Computed values

IrRhCoAl3(110) surface (P4mm, no. 99), 8.3 Å film
functional: r²SCAN
net magnetic moment: 0.11 μB per atom